Calculated properties

Calculations on Al<sub>3</sub>CrLa<sub>3</sub>Ge<sub>2</sub> [P31m] with r2SCAN yield a density of states within about 0.4 eV of the Fermi level of 0.351 states/eV per atom, a spin polarisation near the Fermi level of -9.63 % and a largest spin moment on one atom of 3.406 μB.
Calculations on Zn4Hf3SnO12 [P-1] with r2SCAN yield a volume of 11.2 Å³ per atom.
With r2SCAN, we obtain for a neutral Nb-site vacancy (next to 4 C and 2 N) in Nb<sub>3</sub>TiC<sub>2</sub>N<sub>2</sub> [I4/mmm] (32-atom cell) a density of states within about 0.4 eV of the Fermi level of 0.328 states/eV per atom.
Calculations on Ba substituting for Sr in SrH2O2 [Pnma] (1 in 8) with GW (G0W0@r2SCAN) yield a calculated widest gap near the Fermi level of 6.594 eV and a calculated gap between filled and empty levels of 6.594 eV.
Calculations on a neutral Ge-on-Nb antisite in Nb2Mn3Ge [R-3m] (24-atom cell) with r2SCAN yield a density of states within about 0.4 eV of the Fermi level of 0.705 states/eV per atom, a spin polarisation near the Fermi level of -3.08 % and a largest spin moment on one atom of 2.435 μB.
With rev-vdW-DF2, we obtain for TaIr [Pmma] a density of states within about 0.4 eV of the Fermi level of 0.779 states/eV per atom.
Calculations on Br substituting for Se in Ga2Se2Te [I41md] (1 in 16) with r2SCAN (remark: doubtful) yield a substitution energy of 1.38 eV.
With HSE06, we obtain for TiZnAg<sub>2</sub>Se<sub>4</sub> [C2] a calculated band gap of 1.81 eV.
Calculations on a (100) slab of ordered Hg<sub>0.5</sub>Zn<sub>0.5</sub>Te [Pmn2<sub>1</sub>] (4.4 Å film) with LDA yield an electron affinity of 3.58 eV.
Calculations on Ag3ZnAl6 [P-3m1] with PET-OMAD-S (machine-learned potential) yield a lowest optical phonon at the zone centre (negative if imaginary) of 30.33 cm⁻¹.
With r2SCAN, we obtain for a neutral Zn vacancy (site 2 of 6) in MgZn6Se5Te2 [R3m] (42-atom cell) (remark: doubtful) a calculated widest gap near the Fermi level of 0.659 eV.
Calculations on Pb4Sn4Se2SbTe5 [R3m] (middle pair) with PBEsol yield an interaction energy of the pair (negative for attraction) of 0.134 eV.